Compound; Space group; Functional; Result
tetragonal AgGaSnSe4; I-4; r2SCAN+rVV10; "effective mass of electrons in the (001) plane 0.16 m_e; electron effective mass along c 0.25 m_e"
monoclinic RbTlMnBr4; P21/m; r2SCAN+U+rVV10; "effective electron mass at 5° to the c direction 0.84 m_e; electron eff. mass (5° off the (100) normal) 0.90 m_e; me*[010] 1.2 m_e"
orthorhombic CsZnNpSe3; Cmcm; r2SCAN+rVV10; "electron effective mass along [100] 0.24 m_e; electron effective mass along c 1.1 m_e; me*[010] 2.2 m_e"
orthorhombic Na3O(OH); Ima2; r2SCAN meta-GGA; "electron effective mass along c 0.43 m_e; me*[010] 0.43 m_e; electron effective mass along [100] 0.45 m_e"
C6H4Br2S; P21/c; r2SCAN+rVV10; "me*[010] 3.4 m_e; conduction-band effective mass at 7° from [10−1] 9.4 m_e; conduction-band effective mass at 3° from [101] 20 m_e"
Pb6Sb2O13; Imm2; r2SCAN meta-GGA; "electron effective mass along [100] 0.35 m_e; electron effective mass along c 0.41 m_e; me*[010] 0.44 m_e"
C18H12O4S4; P-1; r2SCAN+rVV10; "conduction-band effective mass at 3° from [110] 1.4 m_e; conduction-band effective mass at 15° from [1−10] 3.4 m_e; effective electron mass at 7° to the ab-plane normal 21 m_e"
monoclinic Tl3Dy2ErTe6; C2/m; r2SCAN+rVV10; "electron effective mass along [100] 0.38 m_e; me*[010] 0.39 m_e; me* (⊥ ab) 4.4 m_e"
Ga2PoSe2; I41md; r2SCAN+rVV10; "effective mass of electrons in the (001) plane 0.34 m_e; electron effective mass along c 0.38 m_e"
trigonal CsBiCr2O8; P-3; r2SCAN meta-GGA; "effective mass of electrons in the (001) plane 2.0 m_e; electron effective mass along c 26 m_e"
C4H16N10O6S; P-1; r2SCAN+rVV10; "conduction-band effective mass at 18° from [110] 2.6 m_e; conduction-band effective mass at 20° from [1−10] 6.0 m_e"
orthorhombic NiTeO3; Pnma; r2SCAN+U; "me*[010] 2.1 m_e; electron effective mass along [100] 2.9 m_e; electron effective mass along c 3.1 m_e"
Na4MnTeO6; C2; r2SCAN+U; "electron eff. mass (17° off the (100) normal) 0.44 m_e; me*[010] 0.45 m_e; effective electron mass at 17° to the c direction 0.47 m_e"
trigonal NaCdAlCl6; P312; r2SCAN+rVV10; "effective mass of electrons in the (001) plane 0.44 m_e; electron effective mass along c 0.52 m_e"
triclinic C6H20Br2N2O2; P-1; r2SCAN+rVV10; "conduction-band effective mass at 3° from [10−1] 0.64 m_e; electron effective mass me* (13° off the b-axis) 0.83 m_e; conduction-band effective mass at 17° from [1−11] 2.5 m_e"
monoclinic CdNpCl6; C2/m; r2SCAN+rVV10; effective electron mass at 5° to the c direction 16 m_e
orthorhombic TlYZnSe3; Cmcm; r2SCAN+rVV10; "electron effective mass along [100] 0.37 m_e; me*[010] 0.98 m_e; electron effective mass along c 1.5 m_e"
rhombohedral K2TlGa3F12; R-3m; r2SCAN meta-GGA; "effective mass of electrons in the (001) plane 0.97 m_e; electron effective mass along c 21 m_e"
rhombohedral Na4CePu3S8; R-3m; r2SCAN meta-GGA; effective mass of electrons in the (001) plane 12 m_e
monoclinic Sr2Sb2O2Se3; C2/m; r2SCAN meta-GGA; "me*[010] 0.16 m_e; electron eff. mass (16° off the (100) normal) 0.39 m_e; effective electron mass at 16° to the c direction 5.4 m_e"
tetragonal CsRb2OsO4; I-4m2; r2SCAN meta-GGA; "effective mass of electrons in the (001) plane 6.9 m_e; electron effective mass along c 14 m_e"
orthorhombic C4H4CdN10; Pbcn; r2SCAN+rVV10; "electron effective mass along c 3.0 m_e; electron effective mass along [100] 4.3 m_e; me*[010] 8.4 m_e"
trigonal BaPaTaS6; P-31c; r2SCAN+rVV10; "effective mass of electrons in the (001) plane 5.3 m_e; electron effective mass along c 20 m_e"
wollastonite (CaSiO3); P-1; r2SCAN meta-GGA; "me*[010] 0.49 m_e; me* at 8° from a 0.50 m_e; effective electron mass at 8° to the ab-plane normal 0.53 m_e"
IrAsSe; Pca21; r2SCAN meta-GGA; "electron effective mass along c 0.68 m_e; electron effective mass along [100] 0.75 m_e; me*[010] 0.81 m_e"
monoclinic C10H12N2; P21/c; r2SCAN+rVV10; "conduction-band effective mass at 5° from [10−1] 1.0 m_e; electron eff. mass (27° off the (100) normal) 2.2 m_e; me*[010] 2.4 m_e"
monoclinic Li2FeV(PO4)2; P21/m; r2SCAN+U; "me*[010] 6.5 m_e; me* at 7° from a 49 m_e"
monoclinic BiPaSe4; P2/m; r2SCAN+rVV10; "electron effective mass along c 2.1 m_e; me*[010] 2.2 m_e"
monoclinic Na2ZnB2O5; C2/c; r2SCAN meta-GGA; "conduction-band effective mass at 7° from [101] 0.45 m_e; me*[010] 0.56 m_e; conduction-band effective mass at 19° from [10−1] 0.59 m_e"
C16H15N2O3P; P-1; r2SCAN+rVV10; "me* at 12° from a 3.0 m_e; effective electron mass at 15° to the ab-plane normal 14 m_e"
rhombohedral Lu2NiTiO6; R-3; r2SCAN+U; "effective mass of electrons in the (001) plane 6.9 m_e; electron effective mass along c 3.5 m_e"
Rb2CdCl2F2; I4/mmm; r2SCAN+rVV10; "effective mass of electrons in the (001) plane 0.55 m_e; electron effective mass along c 0.40 m_e"